amorphous In-Ga-Zn oxide (In:Ga:Zn = 2:3:1), O vacancy holding one H (charge 0; as H on metal; the missing O was bonded to 2 In, 1 Ga and 1 Zn; nearest metals In at 1.9 Å, In at 2.0 Å, In at 2.6 Å, In at 2.8 Å and Ga at 3.4 Å) by HSE06 on r²SCAN geometries (remark: not checked against measurements; a learned potential made the glass; this form is never the stable one in HSE06) => RMS field spread σ_B of the whole In, Ga and H EPR hyperfine pattern about its center of gravity 228.7 mT, root-mean-square width of the entire electron spin resonance spectrum arising from indium, gallium and hydrogen hyperfine interactions (neglecting the nucleus that broadens it most) 86.1 mT, effective fraction of the ~170-atom cell over which the spin is delocalised (participation ratio) 0.049
fcc-Ir(111)/bcc-Ta(110) (7 ML)/fcc-Ir(111) junction, bottom-to-top order, 6:5:6 commensurate interface supercell (surface cells per layer), max. strain 0.9%, layer-to-layer twist of close-packed rows 19°, then 19°, top electrode twinned with respect to the bottom one by DFT-r2SCAN (remark: this method missed its lab check; an idealized interface) => interfacial adhesion energy between the Ta and the upper Ir 5.70 J m-2
amorphous InGaZnO4, O atom (neighbours In at 2.12 Å (which has 4 O), Ga at 2.12 Å (6 O), In at 2.13 Å (6 O), In at 2.42 Å (6 O); 2.21 Å from the defect) at an O vacancy (charge +2; the missing O was bonded to 3 In and 1 Ga; nearest metals In at 2.1 Å, Ga at 2.3 Å, In at 2.5 Å, In at 3.0 Å and Ga at 3.3 Å) by r²SCAN with half a core hole (remark: such values missed their lab check; a learned potential made the glass; includes a lasting rearrangement of the glass) => O K-edge absorption onset shift relative to the same atom without the defect -0.21 eV, E_centroid(with defect) − E_centroid(without defect) for the same atom's O K-edge absorption -0.58 eV
clean (100) surface of TiN, MoO2Cl2 adsorbed on a full inhibitor layer of 1-hexyne (bound by BuCCH → C6H9* + ½ H2; 5.6 per nm²), 1.78 nm² surface unit cell by optB88-vdW//r²SCAN+rVV10 (remark: not checked against measurements) => adsorption energy of the intact molecule, negative when bound -0.60 eV
a-Si3N4 with 4.3 NH2/nm² and 4.3 NH/nm², reaction N-H* + SiHCl3 → N-SiHCl2* + HCl, 1.16 nm² surface unit cell, gas-phase pressure of 10 Pa by transition-state theory on ωB97M-V//r²SCAN+rVV10 (remark: not checked against measurements; its edge-sharing tetrahedra may be unusually reactive; one patch of a glass that a learned potential made; the adsorbed by-product has given its proton to another atom; the slab has a lower form) => −k_B d ln k_des/d(1/T) of the gaseous product at 250 °C 0.63 eV, lg(k_des/s⁻¹) for gaseous product desorption, T = 250 °C 10.4
tellurobismuthite (Bi2Te3), B in an interstitial position (B_i) by DD-RSH-CAM => nearest-neighbour B–Te distance, charge state +3 2.28 Å, nearest-neighbour B–Te distance, charge state +1 2.30 Å
Si(100)-(2×1), with one Cl on each dimer atom, etch step (*Si)2(*SiCl)Si• + NF3(g) → (*Si)2(*SiCl)SiF + NF2(g) (the dangling bond taking F from NF3), 1.18 nm² cell by RPBE//r²SCAN+rVV10 (remark: not checked against measurements) => E_ads = E(surface + reactant) − E(surface) − E(reactant) 0.09 eV, reaction energy ΔE_r (free reactants → free products) -2.94 eV, reaction energy from separated reactants to adsorbed products -2.89 eV, desorption energy of the gas-phase product -0.05 eV
monoclinic ZrO2, Sn-on-Zr substitution (Sn_Zr), charge +1, spin 1/2, about C1 symmetry, nucleus: O with 1 Sn at 2.17 Å and 2 Zr at 2.22 to 2.27 Å, with the most spin by PBEsol on HSE06 geometries => ¹⁷O A_iso -18.3 MHz, anisotropic ¹⁷O hyperfine coupling constant b (A∥ = a + 2b) -67.8 MHz, ¹⁷O quadrupole coupling constant -5.72 MHz, spin-up minus spin-down electron count in the atom's Voronoi cell 0.467 electrons
non-crystalline SiO2 with 4.1 surface OH groups per square nanometer, tetrakis(ethylmethylamido)hafnium adsorbed on a full inhibitor layer of bis(dimethylamino)dimethylsilane (bound by SiMe2(NMe2)2 + H* → SiC4H12N* + C2H7N; 2.1 per nm²), 1.45 nm² surface unit cell by transition-state theory on ωB97M-V//r²SCAN+rVV10 (remark: not checked against measurements; one patch of a glass that a learned potential made; the slab has a lower form; with estimated vibrations) => common logarithm of k_des in s⁻¹ for the molecularly adsorbed species leaving intact at 150 °C 11.1, common logarithm of k_des in s⁻¹ for the molecularly adsorbed species leaving intact at 250 °C 12.9
gaseous Ta(O)H2, name: dihydridooxotantalum by ωB97M-V without VV10//ωB97X-D3(BJ) (remark: not checked against measurements) => isotropic static electronic polarizability 7.79 Å3
clean (111) surface of copper in comparison with amorphous SiO2 bearing 4.1 OH per square nanometer, initial uptake of methoxo(methyl)bis(methylcyclopentadienyl)hafnium after the inhibitor aniline (100 Pa; a layer with a one-molecule gap in each cell wherever it stays), precursor pressure at the surface 10 Pa by transition-state theory on rev-vdW-DF2//r²SCAN+rVV10 (no better than guessing on published processes) (remark: this method missed its lab check on sticking probabilities; first steps on ideal surfaces, not a film's selectivity; one patch of a glass that a learned potential made; the limits are for a further step that takes 1 s or no time; the reference surface relaxed to a lower form; the slab has a lower form; this approach missed its lab check on selectivity; uptake on Cu(111) is rough) => minimum log10 ratio of the uptake rate on Cu(111) to that on SiO2 at 150 °C -11.7, minimum log10 ratio of the uptake rate on Cu(111) to that on SiO2 at 250 °C -10.0, minimum log10 ratio of the uptake rate on Cu(111) to that on SiO2 at 350 °C -8.3, upper bound of log_10(r_Cu(111)/r_SiO2), r = uptake rate, at 150 °C -3.4, upper bound of log_10(r_Cu(111)/r_SiO2), r = uptake rate, at 250 °C -3.3, upper bound of log_10(r_Cu(111)/r_SiO2), r = uptake rate, at 350 °C -2.7
hydroxylated monoclinic HfO2(-111) surface (2.3 terminal OH/nm², 2.3 bridging OH/nm²), F atom (bonded to C, and to Hf of the surface) of intact adsorbed CF4, areal coverage of 0.76 per square nanometer by r²SCAN+rVV10 => F-C bond distance 1.35 Å, d(F–Hf_surf) 2.60 Å, height relative to the topmost heavy atom of the surface before adsorption 0.7 Å
Ca+Hf co-substituted rocksalt AlN (cation-site fractions: 4.17% Ca, 4.17% Hf), zero stress, one Al44Ca2Hf2N48 special quasirandom structure (SQS) by r²SCAN+rVV10 => Al effective coordination number 5.9, mean bond length of aluminum atoms 2.034 Å, Hf effective coordination number 6.0, mean bond length of hafnium atoms 2.134 Å, Ca effective coordination number 6.0, mean bond length of calcium atoms 2.227 Å
the reaction Ta(NH2)Br2* → Ta(HBr)(NH)Br* on N-terminated ε-TaN(10-11) by rev-vdW-DF2 (remark: this method missed its lab check; only an estimate, as no saddle converged; the top lies below the separated reactants or products) => activation barrier relative to the adsorbed reactant 1.47 eV
Al2Ti (Cmmm), Cl substituting for Al in an off-center position, the Al 4j position (a < b) by LAK + defect scattering theory (remark: not checked against measurements) => average residual resistivity per at.% over crystal directions, dilute limit 42.3 μΩ cm per at.%
Al (Fm-3m), compressive loading in the [110] direction, uniaxial stress state by RPBE => σ_true (compression positive) at compressive strain ε = 12% 22.6 GPa
a-InGaO (In:Ga = 1:1), O atom (bonded to 1 In and 2 Ga; 3.18 Å from the defect) at an O vacancy holding one H (charge -1; as H on metal; the missing O was bonded to 1 In and 2 Ga; nearest metals Ga at 1.9 Å, Ga at 2.1 Å, In at 2.2 Å, In at 3.5 Å and Ga at 3.7 Å) by HSE06 on r²SCAN geometries (remark: such values missed their lab check; a learned potential made the glass; metals trap two of the electrons, and in HSE06 such forms are almost never as stable as charge +1) => NQCC C_Q for ¹⁷O 4.76 MHz
H_i in a-In-Ga-Zn-O (In:Ga:Zn = 1:3:2), realization no. 7 of the 168-atom cell by DD-PBE0 (remark: a learned potential made the glass; the activation energy is too high, to judge by measurements) => migration energy for long-range transport measured from the global-minimum site, charge state +1 1.17 eV
dissociation of adsorbed MoO2 into adsorbed MoO and O on Si-precovered Mo(321) (16.2 Si atoms per nm²), 1.11 nm² surface supercell by harmonic transition-state theory on rev-vdW-DF2 (remark: this method missed its lab check on clean surfaces' barriers; the surface itself rearranges; the barrier may be far too high, as the path may not begin at the reactant's lowest pose; the saddle has no imaginary mode on a rigid slab) => log10 k_fwd (s⁻¹) at 200 °C -2.5, log10 k_fwd (s⁻¹) at 300 °C 0.3, log10 k_fwd (s⁻¹) at 400 °C 2.3
a-InGaZnO (In:Ga:Zn = 1:4:1), interstitial H (charge -1; with two electrons trapped on metals) by DFT-r2SCAN (remark: not checked against measurements; a learned potential made the glass; without the cell's charged background, about 0.2 eV higher per unit of positive charge; with the core hole its sign may differ; some sites may ionize in a larger cell; some sites include a lasting rearrangement of the glass; most sites are probably less stable than at charge +1) => mean of 8 per-site averages of the initial-state O 1s XPS binding energy shift for non-hydroxyl oxygen within 4 Å of the defect, with respect to the same atoms in its absence -0.10 eV, O 1s core-level shift ΔE_B in the initial-state approximation, averaged over O within 4 Å of the defect excluding hydroxyl groups and referenced to those atoms without the defect (lowest value among 8 sites) -0.20 eV, highest of 8 per-site averages of the initial-state O 1s XPS binding energy shift for non-hydroxyl oxygen within 4 Å of the defect, with respect to the same atoms in its absence 0.02 eV
SiO2/4H-SiC(1-100) stack, O atom (bonded to 2 Si at 1.65 Å with an angle of 116°; 3.9 Å from the defect's centre; 4.2 Å into the amorphous SiO2 from the interface) at a Si dangling bond (backed by three C) with added F (charge 0; 0.5 Å into the amorphous SiO2 from the interface) in a stack by r²SCAN ΔSCF on HSE06 geometries (remark: atoms' shifts narrowly missed their lab check; one small model of the interface) => O 1s binding energy shift relative to the average inside the defect-free amorphous SiO2 -0.22 eV
gas-phase dissociative ionization e⁻ + SiF2(OEt) → SiF(OEt) + F⁺ + 2 e⁻ by ωB97M-V//ωB97X-D3(BJ) (remark: not checked against measurements) => reaction threshold energy from thermochemistry at 0 K 21.72 eV
CH3C(C)OH adsorbed on Ru/Si-terminated CsCl-type RuSi(110) by RPBE//rev-vdW-DF2 (remark: the same calculation in rev-vdW-DF2 missed its lab check) => E_form (ref. CH4(g), H2O(g), H2(g)) 4.38 eV
L10 PdZn, r2SCAN-relaxed structure by DFT-HSE06 => ρ₀λ product along a (constant mean free path approximation) 15.0 ×10⁻¹⁶ Ω m², resistivity–mean free path product for transport along c, constant-λ approximation 7.26 ×10⁻¹⁶ Ω m², resistivity × mean free path (constant MFP, based on direction-averaged conductivity) 11.1 ×10⁻¹⁶ Ω m²